amorphous SiO2 with 4.1 OH/nm², band of the Si-O stretch of O bonded to Mo and Si (the lower in wavenumber of 2 such; one mode per cell) at the reacting site before the step O-H* + (O)2MoCl3* → (O)3MoCl2* + HCl (earlier: MoCl5 binds at O-H and loses Cl as HCl, then the grafted group loses Cl as HCl to another O-H), 1.5 nm² supercell by r2SCAN+rVV10 (remark: such values missed their lab check in r2SCAN+rVV10; one small patch, and a learned potential made the glass; noisy force constants; less sure, as it couples to atoms that were held) -> ν̃_harm 835 1/cm, ω_harm (D in place of H) 846 1/cm